Calculated properties

[r2SCAN+rVV10] (0001) surface of β-Si₃N₄ covered with NH₂ (6.0 nm⁻²) and NH (6.0 nm⁻²), reaction N-Zr(C5H5)(NH2)2* + NH3 → N-Zr(NH2)3* + CpH (co-reactant's ligand exchange; following N-H* + ZrCp(NMe2)3 → N-Zr(C5H5)(NMe2)2* + HNMe2 and then N-Zr(C5H5)(NMe2)2* + NH3 → N-Zr(C5H5)(NH2)(NMe2)* + HNMe2 and then N-Zr(C5H5)(NH2)(NMe2)* + NH3 → N-Zr(C5H5)(NH2)2* + HNMe2; the grafted Zr is bonded to one NH of the surface), cell area 1.50 nm²: d_Zr–N (newly formed bond, final state) = 2.05 angstrom